| Formula | Functional | Remark | Thermochemical threshold at 0 K [eV] |
|---|---|---|---|
| GeCl⁻ + I dissociation channel of electron attachment to an isolated GeClI molecule | r2SCAN-D4//ωB97X-D3(BJ) | not checked against measurements | 1.44 |
| the gas-phase ion-pair formation e⁻ + AlH(SiH3) → AlH⁺ + SiH3⁻ + e⁻ | PBE0-D3(BJ)//ωB97X-D3(BJ) | not checked against measurements | 8.49 |